Within rev-vdW-DF2//r²SCAN+rVV10, the reaction HfCp(NMe2)3 → C11H22HfN3* + H* (by C-H scission; HfCp(NMe2)3 = (cyclopentadienyl)tris(dimethylamido)hafnium) at a full inhibitor layer of aniline (bound by aniline → C6H6N* + ½ H2; 2.0 per nm²) on bare W(110) surface (1.48 nm² of surface per supercell) (remark: not checked against measurements) is found to have an ETS relative to the separated reactants of -0.27 eV, a shift of the transition-state energy by the inhibitor, inhibited less uninhibited surface, each at its best site of 2.40 eV and an adsorbed-product state energy with respect to the isolated reactants of -0.93 eV.
The reaction O-H* + Ru(tmm)(CO)3 → O-Ru(CO)3(tmm·H)* (Ru(tmm)(CO)3 = tricarbonyl(trimethylenemethane)ruthenium) at a full inhibitor layer of trimethoxy(propyl)silane (bound by Si(nPr)(OMe)3 + H* → SiC5H13O2* + CH4O; 2.8 per nm²) on amorphous SiO2 with 4.1 OH per nm² (1.45 nm² cell) was studied in r²SCAN+rVV10 (remark: not checked against measurements; from a constrained structure, not a true saddle; one patch of a glass that a learned potential made; the slab has a lower form; the true top may be higher), where its ETS relative to the separated reactants equals 1.87 eV, its activation energy from the adsorbed state equals 2.32 eV and its shift of the transition-state energy by the inhibitor, inhibited less uninhibited surface, each at its best site equals 1.71 eV.
Within rev-vdW-DF2//r²SCAN+rVV10, the reaction Ru(EtCp)2 → C14H17Ru* + H* (by C-H scission; Ru(EtCp)2 = bis(ethylcyclopentadienyl)ruthenium) at a full inhibitor layer of acetic acid (bound by AcOH → C2H3O* + O* + ½ H2; 3.9 per nm²) on bare Mo(110) surface (1.54 nm² of surface per supercell) (remark: not checked against measurements) is found to have an ETS relative to the separated reactants of 0.94 eV, an activation energy from the adsorbed state of 1.82 eV, a shift of the transition-state energy by the inhibitor, inhibited less uninhibited surface, each at its best site of 3.64 eV and an adsorbed-product state energy with respect to the isolated reactants of 0.08 eV.
The reaction O-H* + Hf(NMe2)4 → O-Hf(NMe2)3* + HNMe2 (Hf(NMe2)4 = tetrakis(dimethylamido)hafnium) at a full inhibitor layer of (dimethylamino)trimethylsilane (bound by SiMe3(NMe2) + H* → SiC3H9* + C2H7N; 3.0 per nm²) on hydroxylated monoclinic ZrO2 (-111) surface with a bridging OH density of 4.5 nm⁻² (1.33 nm² of surface per supercell) was studied in r²SCAN+rVV10 (remark: not checked against measurements; from a constrained structure, not a true saddle), where its ETS relative to the separated reactants equals 3.12 eV, its activation energy from the adsorbed state equals 3.82 eV and its shift of the transition-state energy by the inhibitor, inhibited less uninhibited surface, each at its best site equals 5.60 eV.
The reaction Ru(EtCp)(NC4H4) → C11H12NRu* + H* (by C-H scission; Ru(EtCp)(NC4H4) = (ethylcyclopentadienyl)(pyrrolyl)ruthenium) on bare Cu(111) surface (0.88 nm² of surface per supercell) was studied in RPBE//r²SCAN+rVV10 (remark: r2SCAN+rVV10 missed its lab check on barriers; crowded by its periodic images), where its ETS relative to the separated reactants equals 2.95 eV.
Within ωB97M-V//r²SCAN+rVV10, the reaction O-H* + MoO2Cl2 → O-MoO2Cl* + HCl at a full inhibitor layer of trimethoxy(propyl)silane (bound by Si(nPr)(OMe)3 + H* → SiC5H13O2* + CH4O; 2.0 per nm²), less one molecule per cell, on a-TiO2 (4.1 OH/nm²) (1.46 nm² of surface per supercell) (remark: not checked against measurements; one patch of a glass that a learned potential made) is found to have an ETS relative to the separated reactants of -0.14 eV, an activation energy from the adsorbed state of 1.17 eV, a shift of the transition-state energy by the inhibitor, inhibited less uninhibited surface, each at its best site of 0.64 eV, an adsorbed-product state energy with respect to the isolated reactants of -0.58 eV and a ΔE, separated reactants → separated products of -0.16 eV.
Within optB88-vdW//r²SCAN+rVV10, the reaction O-H* + MoO2Cl2 → O-MoO2Cl* + HCl at a full inhibitor layer of hexanethiol (bound by HexSH + OH* → C6H13S* + H2O; 4.5 per nm²) on amorphous Al2O3 with 7.2 OH per nm² (1.11 nm² cell) (remark: not checked against measurements; one patch of a glass that a learned potential made; the slab has a lower form) is found to have an ETS relative to the separated reactants of 0.93 eV, an activation energy from the adsorbed state of 1.44 eV, an adsorbed-product state energy with respect to the isolated reactants of 0.47 eV and a ΔE, separated reactants → separated products of 0.33 eV.
The reaction [C2H3O2]* + Hf(NO3)4 → NO3* + [C2H3O2]Hf(NO3)3 at a full inhibitor layer of acetic acid (bound by AcOH + NH2* → C2H3O2* + NH3; 4.3 per nm²), less one molecule per cell, on non-crystalline Si3N4 with 4.3 surface NH2 and 4.3 surface NH per square nanometer (1.16 nm² of surface per supercell) was studied in ωB97M-V//r²SCAN+rVV10 (remark: not checked against measurements; from a constrained structure, not a true saddle; its edge-sharing tetrahedra may be unusually reactive; one patch of a glass that a learned potential made; the slab has a lower form), where its ETS relative to the separated reactants equals 0.70 eV and its activation energy from the adsorbed state equals 2.32 eV.
Within rev-vdW-DF2//r²SCAN+rVV10, the reaction O-H* + Mo(C6H6)2 → O-Mo(C6H6)(C6H6·H)* on a-Ta2O5 (4.7 OH/nm²) (1.27 nm² of surface per supercell) (remark: r2SCAN+rVV10 missed its lab check on barriers; a lower path may exist; a structure isn't fully relaxed; one patch of a glass that a learned potential made; the slab has a lower form) is found to have an ETS relative to the separated reactants of 0.12 eV.
The reaction In-O + H2O → In-OH + H-O of one molecule with one In-O bond in InGaZnO4 (amorphous) (at one 2.09 Å bond picked as typical, with the attacked In bonded to 5 O, and the leaving O to 1 Ga, 1 Zn and 1 In at angles of 102° and 137° to the bond) was studied in PBE0-D3(BJ) on r²SCAN+rVV10 geometries (remark: barely checked against measurements; a learned potential made the glass; other bonds change too; probably about 0.2 eV too low, to judge by coupled cluster on molecules; the search is unsure in glasses with a metal; the attacked bond doesn't fully break), where its reaction barrier measured from the free molecule and the empty glass equals 1.35 eV.
The reaction Si-C + H2S → Si-SH + H-C of one molecule with one Si-C bond in hydrogenated amorphous silicon carbonitride (SiCN:H) with 39% H (modelled as Si36N22C28H54) (at one 1.89 Å bond picked for a low transition state and for a low product, with the attacked Si bonded to 1 H, 1 N and 2 C, and the leaving C to 1 H and 3 Si at angles of 90°, 110° and 146° to the bond) was studied in r²SCAN on r²SCAN+rVV10 geometries (remark: barely checked against measurements; the glass is a bond-switching model; probably about 0.2 eV too low, to judge by coupled cluster on molecules), where its reaction barrier measured from the free molecule and the empty glass equals 1.49 eV and its activation energy relative to the molecule's lowest-energy state next to the bond equals 1.67 eV.
Within optB88-vdW//r²SCAN+rVV10, the reaction SiH3(NiPr2) → SiH2(NiPr2)* + H* (SiH3(NiPr2) = (diisopropylamino)silane) at a full inhibitor layer of butanethiol (bound by BuSH → C4H9S* + ½ H2; 5.7 per nm²) on bare Ru(0001) surface (1.57 nm² of surface per supercell) (remark: not checked against measurements; from a constrained structure, not a true saddle) is found to have an ETS relative to the separated reactants of 4.71 eV and an activation energy from the adsorbed state of 5.23 eV.
Within optB88-vdW//r²SCAN+rVV10, the reaction Ru(EtCp)2 → Ru(EtCp)* + EtCp* (Ru(EtCp)2 = bis(ethylcyclopentadienyl)ruthenium) at a full inhibitor layer of acetic acid (bound by AcOH → C2H3O2* + ½ H2; 6.8 per nm²) on bare Co(0001) surface (1.47 nm² of surface per supercell) (remark: not checked against measurements; a structure isn't fully relaxed; a surface atom is drawn up, over an unknown barrier; from a constrained structure, not a true saddle) is found to have an ETS relative to the separated reactants of 4.33 eV, an activation energy from the adsorbed state of 5.12 eV and a shift of the transition-state energy by the inhibitor, inhibited less uninhibited surface, each at its best site of 4.78 eV.
The reaction Nb-O + H2O → Nb-OH + H-O of one molecule with one Nb-O bond in amorphous Nb2O5 (lowest found in a search over such bonds) was studied in rev-vdW-DF2 on r²SCAN+rVV10 geometries (remark: barely checked against measurements; a learned potential made the glass; probably about 0.2 eV too low, to judge by coupled cluster on molecules; the search is unsure in glasses with a metal; the molecule may have easier ways to react; the attacked bond doesn't fully break), where its reaction barrier measured from the free molecule and the empty glass equals -0.23 eV.
The reaction [C6H6N]* + HfCl4 → Cl* + [C6H6N]HfCl3 at a full inhibitor layer of aniline (bound by aniline + OH* → C6H6N* + H2O; 4.2 per nm²), less one molecule per cell, on Cu native-oxide surrogate, Cu2O(100) with 5.6 bridging OH per square nanometer (1.43 nm² of surface per supercell) was studied in rev-vdW-DF2//r²SCAN+rVV10 (remark: not checked against measurements; a surface atom is drawn up, over an unknown barrier; from a constrained structure, not a true saddle; the products lie above the transition state), where its ETS relative to the separated reactants equals 0.04 eV.
The reaction O-H* + SiH3(NSi2H6) → O-SiH3* + disilazane (first ligand exchange) on hydroxylated monoclinic HfO2(-111) surface with terminal and bridging OH densities of 2.3 and 2.3 nm⁻², respectively (slab model with a 1.31 nm² lateral cell) was studied in rev-vdW-DF2//r²SCAN+rVV10 (remark: r2SCAN+rVV10 missed its lab check on barriers; other bonds change too), where its ETS relative to separated reactants equals -0.44 eV, its ΔE‡_rev (adsorbed products) equals 0.33 eV and its energetic span δE, max(Ej − Ei) with state j after state i, desorption included equals 0.35 eV.
The reaction Si-O + H2O → Si-OH + H-O of one molecule with one Si-O bond in BSG dielectric containing four boron atoms per 15 silicon atoms (represented by Si30B8O72) (one typical bond, r = 1.62 Å, θ(Si–O–Si) = 136°, nearest neighbors of attacked Si: 4 O, of leaving O: 2 Si) was studied in r²SCAN+rVV10 (remark: barely checked against measurements; the glass is a bond-switching model; probably about 0.2 eV too low, to judge by coupled cluster on molecules; the highest of 2 saddles), where its reaction barrier measured from the free molecule and the empty glass equals 1.23 eV and its activation energy relative to the molecule's lowest-energy state next to the bond equals 1.32 eV.
The reaction [C2H2N3]* + MoO2Cl2 → Cl* + [C2H2N3]MoO2Cl* at a full inhibitor layer of 1,2,4-triazole (bound by triazole → C2H2N3* + ½ H2; 5.6 per nm²), less one molecule per cell, on TiN (100), bare (1.78 nm² of surface per supercell) was studied in optB88-vdW//r²SCAN+rVV10 (remark: not checked against measurements), where its ETS relative to the separated reactants equals -0.52 eV and its activation energy from the adsorbed state equals 1.11 eV.
The reaction O-H* + MoO2Cl2 → O-MoO2Cl* + HCl on model of the native oxide film on cobalt, wurtzite CoO(0001) with bridging OH at a surface density of 5.7 nm⁻² (1.40 nm² of surface per supercell) was studied in rev-vdW-DF2//r²SCAN+rVV10 (remark: r2SCAN+rVV10 missed its lab check on barriers; a lower path may exist; a structure isn't fully relaxed; other bonds change too; this method nearly closes the oxide's gap), where its ETS relative to the separated reactants equals -1.26 eV.
The reaction Si-O + H2O → Si-OH + H-O of one molecule with one Si-O bond in porous OSG (SiCOH) network of composition Si27C18O45H54 with three Si atoms for every two methyl groups (one site chosen for a low-lying TS, d(Si–O) = 1.61 Å, ∠Si–O–Si = 148°, 4 O on the attacked Si, 2 Si on the leaving O) was studied in r²SCAN+rVV10 (remark: barely checked against measurements; the glass is a bond-switching model; probably about 0.2 eV too low, to judge by coupled cluster on molecules), where its reaction barrier measured from the free molecule and the empty glass equals 0.95 eV and its activation energy relative to the molecule's lowest-energy state next to the bond equals 1.34 eV.
Within r²SCAN+rVV10, the reaction Si-H + H2 → Si-H + H2 of one molecule with one Si-H bond in hydrogenated amorphous silicon nitride (a-SiN:H, 20 at.% H, Si44N62H26 supercell) (for one typical Si–H bond of length 1.47 Å, with Si bound to 1 H and 3 N and the departing H bound to 1 Si) (remark: barely checked against measurements; the glass is a bond-switching model; other bonds change too; probably about 0.2 eV too low, to judge by coupled cluster on molecules) is found to have a reaction barrier measured from the free molecule and the empty glass of 2.62 eV and an activation energy relative to the molecule's lowest-energy state next to the bond of 2.66 eV.
Within RPBE//r²SCAN+rVV10, the reaction Ru(cymene)(chd) → Ru(chd)* + cymene* (Ru(cymene)(chd) = (1,3-cyclohexadiene)(p-cymene)ruthenium) on bare C54-TiSi2(001) (1.57 nm² cell) (remark: r2SCAN+rVV10 missed its lab check on barriers; a higher saddle may lie on the way; a lower path may exist; its electronic state is in doubt; other bonds change too; the saddle covers only part of the step; the saddle may be that of another motion; the slab has a lower form) is found to have an ETS relative to the separated reactants of 0.36 eV.
The reaction P-O + H2 → P-H + H-O of one molecule with one P-O bond in Si28B6P4O75 glass (a borophosphosilicate with Si, B and P in the atomic proportions 14:3:2) (lowest among the bonds of this kind examined) was studied in PBE0-D3(BJ) on r²SCAN+rVV10 geometries (remark: barely checked against measurements; the glass is a bond-switching model; probably about 0.2 eV too low, to judge by coupled cluster on molecules; a higher saddle may lie on the way; the H passes by way of another atom), where its reaction barrier measured from the free molecule and the empty glass equals 0.91 eV.